With RPBE, we obtain for tetragonal YAu₂ (I4/mmm) a lattice parameter a of 3.790 Å and a cell length c of 9.155 Å. As measured, it has a = 3.691, c = 8.959 Å (MoSi2 type). Calculations on rutile-phase TiO₂ containing 2 Al in place of Ti and 1 vacant O site per 16 formula units (lowest arrangement found, stress-free, space group Fmm2, the ideal rutile cell's axes a ≤ b) with r2SCAN+rVV10 (remark: not checked against measurements) yield a lattice parameter a of 4.568 Å, a cell length b of 4.568 Å, a unit-cell dimension c of 2.941 Å, a volume per formula unit of 30.68 Å^3 and a maximum deviation of the cell angles from 90° of 1.1 deg. Calculations on SrZrO₃ perovskite ((110) thin film at a biaxial misfit strain of +2%, Pnma symmetry, a ≤ b in pseudocubic notation) with GGA-PBEsol (remark: not checked against measurements) yield a lattice parameter a of 4.093 Å, a cell length b of 4.093 Å, a unit-cell dimension c of 4.171 Å, a volume per formula unit of 69.84 Å^3, an avg. ∠M–X–M (X = anion linking MX₆ octahedra) of 155.5 deg and a maximum deviation of the cell angles from 90° of 2.2 deg. With r2SCAN+rVV10, we obtain for wz-GaN with a cation-site Sc concentration of 8.33% ((0001) film, in-plane biaxial strain -1%, a single quasi-random Ga₄₄Sc₄N₄₈ configuration) (remark: not checked against measurements) a lattice parameter a of 3.173 Å and a cell length c of 5.220 Å. With r2SCAN+rVV10, we obtain for wz-AlN with a cation-site La concentration of 33.3% ((0001) film, in-plane biaxial strain +3%, a single quasi-random Al₃₂La₁₆N₄₈ configuration) (remark: not checked against measurements) a lattice parameter a of 3.479 Å and a cell length c of 5.265 Å. With HSE, we obtain for polar orthorhombic (Pca21) ZrO2 with Ge on 3.12% of the cation sites (stress-free, one quasi-random Zr31GeO64 cell) (remark: not checked against measurements) a lattice parameter a of 5.283 Å, a b-axis length of 5.047 Å and a cell length c of 5.076 Å. With HSE, we obtain for polar orthorhombic (Pca21) HfO₂ with 50% Zr on the cation sites, the dopants filling adjacent cation planes in turn, normal to the b axis (Hf₁₆Zr₁₆O₆₄ cell at its equilibrium lattice parameters) a lattice parameter a of 5.256 Å, a b-axis length of 5.046 Å and a cell length c of 5.072 Å. With LDA, we obtain for polar orthorhombic (Pca21) ZrO2 with Ga on 6.25% of the cation sites and compensating vacancies on 1.56% of the O sites ((001) film at +3% biaxial strain, one quasi-random Zr30Ga2O63 cell) (remark: not checked against measurements) a lattice parameter a of 5.353 Å, a b-axis length of 5.157 Å and a cell length c of 4.936 Å. With GGA-PBEsol, we obtain for polar orthorhombic (Pca21) ZrO2 with Y on 12.5% of the cation sites and Nb on 12.5% of the cation sites (stress-free, one quasi-random Zr24Y4Nb4O64 cell) (remark: not checked against measurements) a lattice parameter a of 5.268 Å, a b-axis length of 5.064 Å and a cell length c of 5.090 Å. With r2SCAN+rVV10, we obtain for wurtzite GaN with Mg on 12.5% of the cation sites and Mo on 4.17% of the cation sites (stress-free, one quasi-random Ga40Mg6Mo2N48 cell) (remark: not checked against measurements) a lattice parameter a of 3.214 Å and a cell length c of 5.189 Å. With LDA, we obtain for layered hexagonal (held flat) AlN with Sc on 25% of the cation sites (clamped to the wurtzite phase's (0001) plane at -1% biaxial strain, one quasi-random Al36Sc12N48 cell) (remark: not checked against measurements) a lattice parameter a of 3.171 Å and a cell length c of 4.439 Å. With LDA, we obtain for wurtzite Al0.75Sc0.25N with Ga on 8.33% of the cation sites ((0001) film at -3% biaxial strain, one quasi-random Al32Sc12Ga4N48 cell) (remark: not checked against measurements) a lattice parameter a of 3.108 Å and a cell length c of 5.126 Å. Calculations on rock salt GaN with Mg on 8.33% of the cation sites and Zr on 8.33% of the cation sites (stress-free, one quasi-random Ga40Mg4Zr4N48 cell) with r²SCAN (remark: not checked against measurements) yield a lattice parameter a of 4.272 Å. With r2SCAN+rVV10, we obtain for gadolinium-doped AlN, hexagonal BN-like polymorph with planarity enforced, 8.33% cation-site doping (lattice-matched in plane to wurtzite (0001), biaxially strained by +1%, one SQS supercell (Al₄₄Gd₄N₄₈)) (remark: not checked against measurements) a lattice parameter a of 3.200 Å and a cell length c of 4.498 Å. Calculations on planar-constrained hexagonal h-AlN with 4.17% of the cations replaced by Ca and 4.17% by Ti (zero stress, one Al₄₄Ca₂Ti₂N₄₈ special quasirandom structure (SQS)) with r²SCAN (remark: not checked against measurements) yield a lattice parameter a of 3.330 Å and a cell length c of 4.183 Å. Calculations on CeCo4B4-type YRh₄B₄ with r²SCAN yield a lattice parameter a of 5.309 Å and a cell length c of 7.415 Å. Experimentally, it has a = 5.31, c = 7.402 Å (single crystal, 293 K, single-crystal X-ray diffraction).